Simulation summary

- a-InGaZnO₄ at a low density of 4.75 g/cm³, In atom (neighbours O at 2.07, 2.08, 2.11, 2.12 and 2.22 Å; nearest metal Zn at 3.12 Å; 2.6 Å from the defect) at interstitial H (charge 0; as H on metal; nearest metals In at 2.3 Å, In at 2.5 Å, In at 2.6 Å, Ga at 2.7 Å and In at 2.8 Å): LAK on r2SCAN geometries (remark: a learned potential made the glass; the structure isn't a minimum in HSE06; this form is never the stable one in HSE06) s-orbital spin population in the atom's PAW sphere -0.004 electrons, p spin population ρp inside the atom's PAW sphere -0.005 electrons, d contribution to the atomic spin moment inside the PAW sphere 0.000 electrons